Simulation summary

crystal	space group	theory	mean atomic volume [Å^3/atom]
Na₃VS₃Se	R3m	MACE-MPA-0 (machine-learned potential)	41